DFT results

When Mg_i in diamond-cubic Ge (space group Fd-3m) (net charge +2 e) is calculated with r2SCAN, the Mg self-force constant (same in all directions) is 6.1 eV/Å².

We ran HSE06 on r²SCAN geometries on an In atom (bonded to 5 O at 2.11 to 2.20 Å) in a-InGaZnO4 (low density, 4.75 g/cc) (pristine structure from quench run 3) (remark: such values missed their lab check, which had only other elements; a learned potential made the glass) and found that its ¹¹⁵In NQCC (C_Q) is 308 MHz.

When LuAlSi (space group Cmcm) (after r2SCAN structural relaxation, unit cell with a < c < b) is calculated with PBEsol, the areal ballistic conductance for transport normal to the (001) plane is 0.376 ×10¹⁵ S/m², the areal ballistic conductance for transport normal to the (100) plane is 0.532 ×10¹⁵ S/m², the areal ballistic conductance for transport normal to the (010) plane is 0.295 ×10¹⁵ S/m², the areal ballistic conductance for transport normal to the (110) plane is 0.504 ×10¹⁵ S/m², the areal ballistic conductance for transport normal to the (101) plane is 0.474 ×10¹⁵ S/m² and the areal ballistic conductance for transport normal to the (011) plane is 0.369 ×10¹⁵ S/m².

When wurtzite-type ZnO (stress-free, uniform polarization reversal through the layered hexagonal structure) is calculated with HSE06 on r²SCAN+rVV10 geometries (remark: not checked against measurements), the energy barrier to polarisation reversal, ΔEb is 131.2 meV per formula unit.

We ran BEEF-vdW on rescaled rev-vdW-DF2 geometries on Ni in place of one Ir atom 0.3 Å below the Al/Ir-terminated IrAl(110) surface (remark: the same calculation in rev-vdW-DF2 missed its lab check on pure metals) and found that its substitutional incorporation energy of Ni from its ferromagnetic elemental solid, with the displaced Ir placed in solid Ir is 0.47 eV and its segregation energy ΔE_seg referenced to a like site 4.4 Å beneath the surface (negative values favour this site) is -0.28 eV.

When interstitial H (charge +1; at the interface; nearest its centre are H at 0.0 Å, O at 1.0 Å and O at 2.2 Å) in a stack of a-ZrO2 on a-Al2O3 is calculated with PBEsol on HSE06 geometries (remark: atoms' shifts narrowly missed their lab check; one small model of the interface), the defect-induced O 1s core-level binding energy shift (initial-state approximation, single atom at 2.7 Å from the defect centre, higher-valued of 2 groups there) is 0.34 eV, the defect-induced initial-state ΔEB(Zr 3d) for one atom at a distance of 2.8 Å from the defect center is 0.40 eV, the defect-induced initial-state ΔEB(O 1s) for one atom at a distance of 2.9 Å from the defect center is 0.24 eV, the defect-induced initial-state ΔEB(Zr 3d) for one atom at a distance of 2.9 Å from the defect center is 0.31 eV, the defect-induced initial-state ΔEB(O 1s) for one atom at a distance of 3.0 Å from the defect center is 0.14 eV and the defect-induced initial-state ΔEB(Al 2p) for one atom at a distance of 3.0 Å from the defect center is 0.24 eV.

We ran HSE06 on r²SCAN geometries on an O atom (bonded to 3 Ga; 3.17 Å from the defect) at an O vacancy holding one H (charge -1; as H on metal; the missing O was bonded to 3 Ga; nearest metals Ga at 1.5 Å, Ga at 1.6 Å, Ga at 2.1 Å, Ga at 2.7 Å and Ga at 3.4 Å) in amorphous In-Ga-Zn oxide (In:Ga:Zn = 1:4:1) (remark: such values missed their lab check; a learned potential made the glass; metals trap two of the electrons, and in HSE06 such forms are almost never as stable as charge +1; the sign means little, as η is near 1) and found that its ¹⁷O quadrupolar coupling constant C_Q is 4.48 MHz.

When Si_O in tetragonal perovskite BaTiO3 (Wyckoff 1b site, 2-fold coordinated by Ti, mean neighbour distance 2.05 Å) is calculated with HSE06 (remark: the perfect host is probably unstable at 0 K; a further charge may be stable), the most positive thermodynamically stable charge state is 4 e and the lowest value of q among the stable charge states is 0.00 e.

When the reaction [C4H12NSi]* + Ru(PhEt)(Et-chd) → [C4H12NSi]Ru(PhEt)* + Et-chd (Ru(PhEt)(Et-chd) = (1-ethyl-1,4-cyclohexadiene)(ethylbenzene)ruthenium) at a full inhibitor layer of bis(dimethylamino)dimethylsilane (bound by SiMe2(NMe2)2 + H* → SiC4H12N* + C2H7N; 0.7 per nm²) on methylated amorphous SiO2 as a model for SiOCH, with 2.8 Si–CH3 nm⁻² and 1.4 OH nm⁻² (simulation cell cross-section 1.45 nm²) is calculated with r²SCAN+rVV10 (remark: not checked against measurements; from a constrained structure, not a true saddle; one patch of a glass that a learned potential made; the slab may have a lower form), the apparent activation energy relative to the separated reactants is 2.15 eV and the activation barrier from the adsorbed state is 2.86 eV.

We ran r²SCAN+rVV10 on a fully strained (unrelaxed in-plane) epitaxial Co layer on Pd(100) (remark: this method missed its lab check on wetting; the slab's magnetism may be an artefact) and found that its binding energy per atom of the first monolayer relative to free atoms (positive = bound) is 4.60 eV and its energy cost per atom of placing the first monolayer in the second layer, with the substrate's top layer above it is -0.53 eV.

We ran transition-state theory on HSE06-D3(BJ)//r²SCAN+rVV10 on the reaction O-H* + SiMe3Cl → O-SiMe3* + HCl (first ligand exchange) on hydroxylated monoclinic HfO2(-111), with 2.3 terminal OH and 2.3 bridging OH per nm² (1.31 nm² cell) (remark: r2SCAN+rVV10 missed its lab check on barriers; a lower path may exist; the saddle may be that of another motion) and found that its lg(k/s⁻¹), intermediate → TS, at 100 °C is -0.6, its lg(k/s⁻¹), intermediate → TS, at 200 °C is 2.3, its lg(k/s⁻¹), intermediate → TS, at 300 °C is 4.2 and its lg(k/s⁻¹), intermediate → TS, at 400 °C is 5.5.

We ran B2GP-PLYP-D3(BJ)//ωB97X-D3(BJ) on the gas-phase dissociative ionization e⁻ + CH2OMe → OCH3 + CH2⁺ + 2 e⁻ (parent molecule: methoxymethyl radical) (remark: not checked against measurements) and found that its thermochemical threshold at 0 K is 14.38 eV.

We ran LDA on wurtzite GaN with Sr on 4.17% of the cation sites and Si on 4.17% of the cation sites (stress-free, one quasi-random Ga44Sr2Si2N48 cell) (remark: not checked against measurements) and found that its basal-plane static dielectric constant at fixed strain is 10.10 and its ε∥(0) for E ∥ c at fixed strain is 11.16.

We ran r2SCAN on an O atom (neighbours In at 2.11 Å (which has 5 O), In at 2.21 Å (5 O), In at 2.21 Å (6 O), In at 2.34 Å (7 O); 2.97 Å from the defect) at an O vacancy holding two H (charge +1; as H2; the missing O was bonded to 1 In and 2 Ga; nearest metals Ga at 1.8 Å, In at 2.1 Å, Ga at 3.0 Å, Ga at 3.0 Å and Ga at 3.2 Å) in a-InGaO (In:Ga = 1:1) (remark: not checked against measurements; a learned potential made the glass; it may ionize in a larger cell; this form is never the stable one in HSE06) and found that its isotropic component of the ¹⁷O hyperfine tensor is -85.0 MHz, its principal ¹⁷O HFCC (smallest in magnitude) is -71.0 MHz, its ¹⁷O HFC tensor principal value of intermediate magnitude is -72.0 MHz and its largest-magnitude principal component of the oxygen-17 hyperfine interaction is -111 MHz.

When interstitial H at the As core of the 30° Shockley partial in GaAs (space group F-43m) (Burgers vector 1/6⟨112⟩, line along ⟨110⟩, glide plane (111), core structure: glide set, with its core atoms paired along the line, one defect per 16.0 Å of line) is calculated with HSE06 on r²SCAN geometries (remark: the same calculation in r2SCAN missed its lab check in Si; includes the potential of a charged line, which depends on the cell), the defect–dislocation interaction energy, attraction counted as positive, Fermi energy 0.12 eV above the valence band edge is 0.24 eV and the defect–dislocation interaction energy, attraction counted as positive, Fermi energy 0.93 eV above the valence band edge is 1.81 eV.

When an O atom (bonded to 2 Ga and 1 Zn; 2.69 Å from the defect) at interstitial H (charge -1; as H on metal; nearest metals Ga at 1.5 Å, Zn at 2.5 Å, In at 2.5 Å, Ga at 3.0 Å and Zn at 3.4 Å) in amorphous In-Ga-Zn oxide (In:Ga:Zn = 1:3:2) is calculated with LAK on r²SCAN geometries (remark: such values missed their lab check; a learned potential made the glass; usually not the lowest form at this charge), the ¹⁷O quadrupolar coupling constant C_Q is 3.12 MHz.